First-principles data

According to r2SCAN meta-GGA, Ti2CuAl2 (#42) has a calculated band gap of 0.00 eV.
At the HSE06 hybrid DFT level, the (010) surface of ordered In1.5Ga0.5NAs (#8) (5.7 Å film) shows a calculated band gap of 1.32 eV.